Calculated properties

TaNb7 in I4/mmm, tetragonal, (100)-oriented surface, 4.6 Å film | r2SCAN+SOC | work function 4.5 eV